DFT results

reaction Al(CH3)3* → Al(CH3)2* + CH3* on Rh(111) precovered with 1.3 hfac per nm², 1.57 nm² cell, hfac: hexafluoroacetylacetonate by harmonic transition-state theory on rev-vdW-DF2 (remark: this method missed its lab check on clean surfaces' barriers; may be too fast, as any rise to the separated fragments isn't counted) => log10 of the reaction probability per collision from the gas (300 °C, if the layer doesn't block it) 0.0